First-principles data

DFT (r2SCAN) predicts that an additional Y atom in organosilicate glass (SiCOH) with a 25% fraction of CH₂ bridging groups (charge 0, mean over cells' lowest sites) (remark: this method missed its lab check; the glass is a bond-switching model) has a distance from Y to its nearest neighbor of 2.11 Å.
transition-state theory with Eckart tunneling on ωB97M-V//ωB97X-D3(BJ) gives ZrCl₄ + (CH₃)₂NNH₂ → Zr(CH₃N(CH₃)NH)Cl₃ + HCl (protonolysis, gas phase) (remark: this method missed its lab check on rates) a log₁₀[k∞(100 °C)/(cm³ molec⁻¹ s⁻¹)] of -16.2, a log₁₀[k∞(200 °C)/(cm³ molec⁻¹ s⁻¹)] of -15.9, a log₁₀[k∞(300 °C)/(cm³ molec⁻¹ s⁻¹)] of -15.7 and a log₁₀[k∞(400 °C)/(cm³ molec⁻¹ s⁻¹)] of -15.5.
r2SCAN on r2SCAN+rVV10 geometries predicts that a Si atom (in CH4Si; bonded to H and C, and to 2 O of the surface) of the adsorbed product of the step O-H* + O-SiH2Me* → (O)2SiHMe* + H2 (earlier: SiH3Me binds at O-H and loses H as H2) on amorphous SiO₂ bearing 4.1 OH groups per square nanometer (coverage 0.69 per nm²) (remark: one small patch, and a learned potential made the glass; the surface is metastable, as it has a lower form; the product may have lower forms) has a ground-state partial charge on Si from Bader analysis of 2.99 e, a Bader charge on Si in the core-hole state, including the charge of the hole of 2.58 e and a gain in QTAIM electron population of the adsorbate due to the core hole (exaggerates the charge transfer) of 0.40.
LAK on r2SCAN geometries gives a Ga atom (bonded to 4 O at 1.79 to 1.89 Å) in amorphous Ga-Zn oxide (Ga:Zn = 1:5) (defect-free, quenched sample 4) (remark: such values missed their lab check; a learned potential made the glass) a ⁷¹Ga QCC (C_Q) of -17.1 MHz.
harmonic transition-state theory on rev-vdW-DF2 predicts that the reaction Rh(CH2CHCHCH2)(Cp)* → Rh(Cp)* + CH2CHCHCH2* on Rh(211) precovered with 11.2 H per nm² (1.78 nm² cell) (remark: this method missed its lab check on clean surfaces' barriers; may be too fast, as any rise to the separated fragments isn't counted) has a log10 of the rate constant of the forward reaction in s⁻¹ at 200 °C of 12.7, a log10 of the rate constant of the forward reaction in s⁻¹ at 300 °C of 12.8, a log10 of the rate constant of the forward reaction in s⁻¹ at 400 °C of 12.9 and a log10 of the reactive sticking probability at 300 °C, assuming no blocking by the layer of 0.0.
LAK on r2SCAN geometries predicts that a Ga atom (neighbours O at 1.80, 1.82 and 1.84 Å; nearest metal Zn at 2.66 Å; 2.26 Å from the defect) at an O vacancy holding one H (charge 0; as H on metal; the missing O was bonded to 2 Ga and 1 Zn; nearest metals Ga at 1.7 Å, Zn at 2.0 Å, Ga at 2.3 Å, Zn at 3.2 Å and Ga at 3.3 Å) in amorphous In-Ga-Zn-O (In:Ga:Zn = 1:3:6) (remark: not checked against measurements; a learned potential made the glass; the isotropic part lacks core polarization; this form is never the stable one in HSE06) has a Fermi contact term of the ⁶⁹Ga nucleus of 622 MHz, a smallest-magnitude ⁶⁹Ga A-tensor principal value of 560 MHz, an intermediate-magnitude principal value of the ⁶⁹Ga hyperfine tensor of 566 MHz and a largest-magnitude principal value of the ⁶⁹Ga hyperfine tensor of 740 MHz.
HSE06-D3(BJ)//r2SCAN+rVV10 with a CCSD(T) cluster correction predicts that the etch step (*N)2(*NH)SiF + HF(g) + H2O(g) → (*N)2SiF2···*NH2 + H2O(g) (HF adding across the Si-N back bond (to *NH), with H2O as the proton's relay; biaxially strained by -4%) on β-Si₃N₄(0001) (NH₂: 6.0 nm⁻², NH: 6.0 nm⁻²) (1.38 nm² cell) (remark: not checked against measurements; other bonds change too) has an overall reaction energy (isolated reactants to isolated products) of 0.45 eV, a reaction energy from separated reactants to adsorbed products of 0.08 eV and an E_des of the gaseous product of 0.36 eV.
HSE06 + one-dimensional multiphonon theory gives Au on Ti's site in rutile TiO2 (P42/mnm) (net spin 0 μB at charge +1 and 1 μB at charge 0) (remark: one charge is never the lowest (negative U); depends on the cell's size; a lower state was found; from an extrapolated curve; other routes probably dominate; such values missed their lab check badly, and real capture can be far faster) a direct non-radiative multiphonon capture cross-section for electrons at 300 K, defect initially in charge state +1 of 1.3e-15 cm², a direct non-radiative multiphonon capture cross-section for electrons at 150 K, defect initially in charge state +1 of 1.3e-15 cm², a direct non-radiative multiphonon capture cross-section for electrons at 450 K, defect initially in charge state +1 of 1.4e-15 cm², a direct multiphonon rate coefficient for electron capture at T = 300 K into the defect with initial charge q = +1 of 1.6e-08 cm³/s and an activation energy of the electron capture cross-section near 300 K, charge state +1 of 0.00 eV.